DFT results

## 3R-molybdenum disulphide, ruthenium replacing molybdenum, chemical potentials referenced to the elemental phases
hybrid DFT (HSE06) results
remark: a hybrid suits this metal reservoir poorly; not checked against measurements
defect formation energy at mid-gap: 2.77 eV
equilibrium charge state for a mid-gap Fermi level: 0.00 e
energy of formation for net charge +1 with the electron chemical potential at the VBM: 2.45 eV
energy of formation for net charge 0 with the electron chemical potential at the VBM: 2.77 eV

## alpha-gallium(III) oxide, titanium replacing gallium, chemical potentials referenced to the elemental phases
r2SCAN with HSE06 band edges results
remark: not checked against measurements
defect formation energy at mid-gap: -4.16 eV
equilibrium charge state for a mid-gap Fermi level: 1 e

## monoclinic arsenic selenide, molybdenum replacing arsenic, at the 4e position coordinated by 3 Se atoms, mean bond length 2.43 Å, using elemental reservoirs
rev-vdW-DF2 with HSE06 band edges results
remark: a lower state may be missing; not checked against measurements
defect formation energy at mid-gap: 1.35 eV
equilibrium charge state for a mid-gap Fermi level: 0.00 e

## zinc-blende indium phosphide (No. 216), platinum replacing indium, chemical potentials referenced to the elemental phases
hybrid DFT (HSE06) results
remark: a hybrid suits this metal reservoir poorly; not checked against measurements
defect formation energy at mid-gap: 1.78 eV
equilibrium charge state for a mid-gap Fermi level: 0.00 e
energy of formation for net charge +1 with the electron chemical potential at the VBM: 1.41 eV
energy of formation for net charge 0 with the electron chemical potential at the VBM: 1.78 eV
energy of formation for net charge -1 with the electron chemical potential at the VBM: 2.58 eV
energy of formation for net charge -2 with the electron chemical potential at the VBM: 3.90 eV

## cristobalite-like germanium diselenide (No. 122), gallium replacing germanium, chemical potentials referenced to the elemental phases
r2SCAN+rVV10 with HSE06 band edges results
remark: not checked against measurements
defect formation energy at mid-gap: -0.76 eV
equilibrium charge state for a mid-gap Fermi level: -1 e

## rutile tin dioxide (No. 136), copper interstitial, chemical potentials referenced to the elemental phases
r2SCAN with HSE06 band edges results
remark: a lower state may be missing; not checked against measurements
defect formation energy at mid-gap: 0.44 eV
equilibrium charge state for a mid-gap Fermi level: 2 e

## beta-silicon nitride, tin replacing silicon, chemical potentials referenced to the elemental phases
hybrid DFT (HSE06) results
remark: not checked against measurements
defect formation energy at mid-gap: 4.43 eV
equilibrium charge state for a mid-gap Fermi level: 0.00 e
energy of formation for net charge 0 with the electron chemical potential at the VBM: 4.43 eV
energy of formation for net charge -2 with the electron chemical potential at the VBM: 12.98 eV

## zinc-blende ZnS, arsenic replacing sulfur, chemical potentials referenced to the elemental phases
hybrid DFT (HSE06) results
remark: not checked against measurements
defect formation energy at mid-gap: 2.45 eV
equilibrium charge state for a mid-gap Fermi level: -1 e
energy of formation for net charge +2 with the electron chemical potential at the VBM: 2.49 eV
energy of formation for net charge +1 with the electron chemical potential at the VBM: 2.56 eV
energy of formation for net charge 0 with the electron chemical potential at the VBM: 3.04 eV
energy of formation for net charge -1 with the electron chemical potential at the VBM: 4.14 eV

## rhombohedral Pb2ZrTiO6 (PZT 50/50) (No. 160), tantalum replacing zirconium, chemical potentials referenced to the elemental phases
hybrid DFT (HSE06) results
remark: a hybrid suits this metal reservoir poorly; not checked against measurements
defect formation energy at mid-gap: 0.72 eV
equilibrium charge state for a mid-gap Fermi level: 1 e
energy of formation for net charge +1 with the electron chemical potential at the VBM: -1.24 eV

## GeSi3 (P-4m2), Au on Ge's site, an ordered alloy, with the pure elements as reservoirs
hybrid DFT (HSE06) results
remark: not checked against measurements
defect formation energy at mid-gap: 1.87 eV
equilibrium charge state for a mid-gap Fermi level: 0.00 e
energy of formation for net charge +1 with the electron chemical potential at the VBM: 1.59 eV
energy of formation for net charge 0 with the electron chemical potential at the VBM: 1.87 eV
energy of formation for net charge -1 with the electron chemical potential at the VBM: 2.41 eV

## diamond cubic Si (Fd-3m), Cl on Si's site, with the pure elements as reservoirs
hybrid DFT (HSE06) results
remark: not checked against measurements
defect formation energy at mid-gap: 2.83 eV
equilibrium charge state for a mid-gap Fermi level: 1 e
energy of formation for net charge +2 with the electron chemical potential at the VBM: 2.04 eV
energy of formation for net charge +1 with the electron chemical potential at the VBM: 2.25 eV
energy of formation for net charge 0 with the electron chemical potential at the VBM: 3.06 eV

## wurtzite gallium nitride (No. 186), platinum replacing gallium, chemical potentials referenced to the elemental phases
rev-vdW-DF2 with HSE06 band edges results
remark: not checked against measurements
defect formation energy at mid-gap: 5.68 eV
equilibrium charge state for a mid-gap Fermi level: 0.00 e

## zinc-blende silicon carbide, cobalt interstitial, chemical potentials referenced to the elemental phases
rev-vdW-DF2 with HSE06 band edges results
remark: a lower state may be missing; not checked against measurements
defect formation energy at mid-gap: 4.41 eV
equilibrium charge state for a mid-gap Fermi level: 0.00 e

## cubic diamond (carbon), substitutional yttrium, chemical potentials referenced to the elemental phases
r2SCAN with HSE06 band edges results
remark: not converged with the cell's size; not checked against measurements
defect formation energy at mid-gap: 16.39 eV
equilibrium charge state for a mid-gap Fermi level: -1 e

## rhombohedral BTO, chlorine interstitial, chemical potentials referenced to the elemental phases
rev-vdW-DF2 with HSE06 band edges results
remark: a lower state may be missing; the guest may have taken a host atom's site; not checked against measurements
defect formation energy at mid-gap: 3.44 eV
equilibrium charge state for a mid-gap Fermi level: 1 e

## rhombohedral germanium telluride, silver interstitial, chemical potentials referenced to the elemental phases
r2SCAN+rVV10 with HSE06 band edges results
remark: a lower state may be missing; not checked against measurements
defect formation energy at mid-gap: 1.48 eV
equilibrium charge state for a mid-gap Fermi level: 1 e

## tetragonal HfSiO4 (hafnium silicate) (No. 141), gallium replacing silicon, chemical potentials referenced to the elemental phases
rev-vdW-DF2 with HSE06 band edges results
remark: not checked against measurements
defect formation energy at mid-gap: 3.67 eV
equilibrium charge state for a mid-gap Fermi level: -1 e

## monoclinic ScAl7N8 (No. 8), ruthenium interstitial, ordered alloy, chemical potentials referenced to the elemental phases
hybrid DFT (HSE06) results
remark: a lower state may be missing; a hybrid suits this metal reservoir poorly; not checked against measurements
defect formation energy at mid-gap: 5.54 eV
equilibrium charge state for a mid-gap Fermi level: 2 e
energy of formation for net charge +3 with the electron chemical potential at the VBM: -0.81 eV
energy of formation for net charge +2 with the electron chemical potential at the VBM: 0.17 eV
energy of formation for net charge +1 with the electron chemical potential at the VBM: 3.43 eV
energy of formation for net charge 0 with the electron chemical potential at the VBM: 7.01 eV

## monoclinic InAl7N8 (No. 8), gadolinium replacing aluminum, ordered alloy, Wyckoff position 2a, coordinated by 4 N at an average distance of 1.91 Å, chemical potentials referenced to the elemental phases
rev-vdW-DF2 with HSE06 band edges results
remark: not converged with the cell's size; the guest's 4f shell is frozen; not checked against measurements
defect formation energy at mid-gap: 1.50 eV
equilibrium charge state for a mid-gap Fermi level: 0.00 e

## wurtzite CdS (P63mc), Hf on Cd's site, with the pure elements as reservoirs
hybrid DFT (HSE06) results
remark: a hybrid suits this metal reservoir poorly; not checked against measurements
defect formation energy at mid-gap: -2.04 eV
equilibrium charge state for a mid-gap Fermi level: 2 e
energy of formation for net charge +2 with the electron chemical potential at the VBM: -4.26 eV

## diamond-cubic germanium (No. 227), substitutional silver, chemical potentials referenced to the elemental phases
r2SCAN with HSE06 band edges results
remark: an unsure finite-size correction; not checked against measurements
defect formation energy at mid-gap: 1.98 eV
equilibrium charge state for a mid-gap Fermi level: -1 e

## beta-MoSi2 (P6222), interstitial F, with the pure elements as reservoirs
r2SCAN with HSE06 band edges results
remark: an unsure finite-size correction; a lower state may be missing; not checked against measurements
defect formation energy at mid-gap: 2.21 eV
equilibrium charge state for a mid-gap Fermi level: -1 e

## α-quartz silica (No. 154), boron replacing silicon, chemical potentials referenced to the elemental phases
rev-vdW-DF2 with HSE06 band edges results
remark: not checked against measurements
defect formation energy at mid-gap: 2.45 eV
equilibrium charge state for a mid-gap Fermi level: -1 e

## A-lanthana, tantalum interstitial, chemical potentials referenced to the elemental phases
r2SCAN with HSE06 band edges results
remark: a lower state may be missing; an unsure finite-size correction; not checked against measurements
defect formation energy at mid-gap: 0.73 eV
equilibrium charge state for a mid-gap Fermi level: 5 e

## HfZrO4 (P21), N on O's site, an ordered alloy, on the 2a site with 2 Zr + 1 Hf + 1 O neighbours at a mean 2.21 Å, with the pure elements as reservoirs
rev-vdW-DF2 with HSE06 band edges results
remark: not checked against measurements
defect formation energy at mid-gap: 4.52 eV
equilibrium charge state for a mid-gap Fermi level: -1 e

## cubic zinc selenide, ruthenium interstitial, chemical potentials referenced to the elemental phases
rev-vdW-DF2 with HSE06 band edges results
remark: a lower state may be missing; not checked against measurements
defect formation energy at mid-gap: 3.54 eV
equilibrium charge state for a mid-gap Fermi level: 1 e

## 2H-tungsten diselenide (No. 194), palladium interstitial, chemical potentials referenced to the elemental phases
r2SCAN+rVV10 with HSE06 band edges results
remark: a lower state may be missing; not checked against measurements
defect formation energy at mid-gap: 1.61 eV
equilibrium charge state for a mid-gap Fermi level: 0.00 e

## w-aluminum nitride, strontium replacing aluminum, chemical potentials referenced to the elemental phases
r2SCAN with HSE06 band edges results
remark: not converged with the cell's size; not checked against measurements
defect formation energy at mid-gap: 4.82 eV
equilibrium charge state for a mid-gap Fermi level: -1 e

## BN (F-43m), interstitial Mo, with the pure elements as reservoirs
hybrid DFT (HSE06) results
remark: a lower state may be missing; not converged with the cell's size; a hybrid suits this metal reservoir poorly; not checked against measurements
defect formation energy at mid-gap: 17.55 eV
equilibrium charge state for a mid-gap Fermi level: 0.00 e
energy of formation for net charge +1 with the electron chemical potential at the VBM: 15.31 eV
energy of formation for net charge 0 with the electron chemical potential at the VBM: 17.55 eV
energy of formation for net charge -2 with the electron chemical potential at the VBM: 28.51 eV

## In3AlAs4 (P-43m), interstitial N, an ordered alloy, with the pure elements as reservoirs
r2SCAN+rVV10 with HSE06 band edges + a polaron self-interaction correction results
remark: a lower state may be missing; not checked against measurements
defect formation energy at mid-gap: 2.25 eV
equilibrium charge state for a mid-gap Fermi level: 0.00 e

## cuprite copper(I) oxide, bismuth replacing copper, chemical potentials referenced to the elemental phases
rev-vdW-DF2 with HSE06 band edges results
remark: not converged with the cell's size; not checked against measurements
defect formation energy at mid-gap: 1.30 eV
equilibrium charge state for a mid-gap Fermi level: 1 e

## B-Ta2O5 (C2/c), P on Ta's site, with the pure elements as reservoirs
hybrid DFT (HSE06) results
remark: a hybrid suits this metal reservoir poorly; not checked against measurements
defect formation energy at mid-gap: 3.73 eV
equilibrium charge state for a mid-gap Fermi level: 0.00 e
energy of formation for net charge 0 with the electron chemical potential at the VBM: 3.73 eV
energy of formation for net charge -2 with the electron chemical potential at the VBM: 12.39 eV